Computed values

[mBEEF] BeCs4P2 (R-3m), neutral Cs vacancy defect (16-fold site), 28-atom host supercell, chemical potentials taken from the elemental phases (remark: doubtful): formation enthalpy = 1.52 eV
[BEEF-vdW] AgScSe2 (P-421m), neutral Ag vacancy defect, 32-atom host supercell, chemical potentials taken from the elemental phases: formation enthalpy = 0.31 eV
[r²SCAN] La2Ti2O7 (C2/m), neutral O vacancy (site 1 of 3), 33-atom cell, from the pure elements: formation enthalpy = 6.20 eV
[r2SCAN+rVV10] LaZrNi8B2 (P6/mmm), neutral B vacancy, 36-atom cell, from the pure elements: formation enthalpy = 1.16 eV
[PBEsol+D3] GaAl4P4Sb (Cm), neutral P vacancy (site 2 of 4), 30-atom cell, from the pure elements (remark: doubtful: it includes the strain energy of another functional's geometry): formation enthalpy = 3.54 eV
[r2SCAN-L] Al3MgSr (I-4m2), neutral Sr vacancy defect, 45-atom host supercell, chemical potentials taken from the elemental phases (remark: doubtful: it includes the strain energy of another functional's geometry): formation enthalpy = 2.92 eV
[LDA] TiSn3S8 (R-3m), neutral S vacancy (next to 2 Sn and 1 Ti), 24-atom cell, from the pure elements (remark: doubtful: it includes the strain energy of another functional's geometry): formation enthalpy = 1.21 eV
[PET-OMat-S (machine-learned potential)] natisite-type TiNa2GeO5, neutral Ti vacancy defect, 36-atom host supercell, chemical potentials taken from the elemental phases: formation enthalpy = 15.24 eV
[r²SCAN] PdPt4MgSb (P4/mmm), neutral Mg vacancy defect, 28-atom host supercell, chemical potentials taken from the elemental phases: formation enthalpy = 3.68 eV
[SevenNet-l3i5+D3(BJ) (machine-learned potential)] CuKS (P63/mmc), neutral S vacancy defect, 24-atom host supercell, chemical potentials taken from the elemental phases: formation enthalpy = 3.97 eV
[PBEsol] rock-salt PbTe (Fm-3m), neutral Pb vacancy, 32-atom cell, Te-rich (remark: doubtful): formation enthalpy = 1.38 eV
[MACE-MPA-0 (machine-learned potential)] NiTcBr6 (P-31m), neutral Br interstitial, 24-atom cell, from the pure elements (remark: doubtful: it includes the strain energy of another functional's geometry): formation enthalpy = 1.65 eV